DFT results

A neutral tantalum monovacancy in Mg$_3$TaIr$_4$ (P4/mmm) (32-atom cell, from the pure elements) was studied in PET-OMat-S (machine-learned potential), where its formation energy equals 5.21 eV. A neutral V-on-Nb antisite (next to 4 Mo and 4 Nb) in Nb2VMo (F-43m) (32-atom cell, from the pure elements) was studied in DFT (r2SCAN), where its formation energy equals 0.01 eV. Within SevenNet-l3i5 (machine-learned potential), a neutral copper monovacancy in Ir$_4$CuGa$_3$ (I4/mmm) (32-atom cell, from the pure elements) is found to have a formation energy of 0.78 eV. The neutral lithium interstitial in Ge$_4$Si$_3$ (Cm) (42-atom cell, Ge-rich) was studied in DFT (PBEsol), where its formation energy equals 0.19 eV. A neutral nickel monovacancy (4-fold site) in CuNi$_5$Te$_8$ (I$\bar{4}$m2) (28-atom cell, from the pure elements) was studied in rMS-RPBEl (remark: doubtful: it includes the strain energy of another functional's geometry), where its formation energy equals 0.19 eV. A neutral vacancy on the Zn sublattice in MnZnTi2O6 (#146) (40-site supercell, all Δμ = 0 relative to the elemental phases) was studied in r2SCAN+rVV10, where its formation energy equals 2.64 eV. A neutral arsenic monovacancy (site 4 of 4) in Al$_7$P$_3$As$_4$ (R3m) (42-atom cell, from the pure elements) was studied in rMS-RPBEl (remark: doubtful: it includes the strain energy of another functional's geometry), where its formation energy equals 3.87 eV. Within DFT (PBEsol), a neutral N vacancy (site 1 of 3) in Hf4CrN5 (R-3m) (40-atom cell, from the pure elements) is found to have a formation energy of 3.21 eV. Within DFT (r2SCAN), a neutral rubidium monovacancy (11-fold site) in Rb$_4$CuSi$_2$O$_7$ (P$\bar{1}$) (28-atom cell, from the pure elements) is found to have a formation energy of 3.47 eV. A neutral ruthenium monovacancy in Nb$_2$MoRu (Fm$\bar{3}$m) (32-atom cell, from the pure elements) was studied in DFT (LDA) (remark: doubtful: it includes the strain energy of another functional's geometry), where its formation energy equals 3.01 eV. Within AM05, a neutral S-on-Li antisite (site 2 of 2) in LiMoS2 (P-1) (32-atom cell, from the pure elements) (remark: doubtful: it includes the strain energy of another functional's geometry) is found to have a formation energy of 3.17 eV. A neutral indium monovacancy (next to 9 In) in CoIn$_8$ (P31m) (27-atom cell, In-rich) was studied in SevenNet-l3i5 (machine-learned potential), where its formation energy equals 0.58 eV. Within DFT (r2SCAN), a neutral indium monovacancy (next to 2 As and 2 P) in ordered In$_{0.8}$Ga$_{0.2}$P$_{0.8}$As$_{0.2}$ (I$\bar{4}$m2) (30-atom cell, from the pure elements) is found to have a formation energy of 3.36 eV. Within SevenNet-l3i5 (machine-learned potential), a neutral tin-on-sulfur antisite (site 7 of 8) in HfSn$_2$PtS$_8$ (P3m1) (36-atom cell, from the pure elements) (remark: doubtful: it includes the strain energy of another functional's geometry) is found to have a formation energy of 1.16 eV. A neutral antimony monovacancy (3-fold site) in Ca$_3$Cu$_2$Mn$_2$Sb$_4$ (P$\bar{3}$m1) (33-atom cell, from the pure elements) was studied in MACE-MPA-0 (machine-learned potential), where its formation energy equals 3.20 eV. Within DFT (PBEsol), a neutral Se vacancy (next to 2 Cd, 1 Hg and 1 Zn) in Cd3HgZn2Se6 (Cm) (36-atom cell, from the pure elements) is found to have a formation energy of 1.84 eV.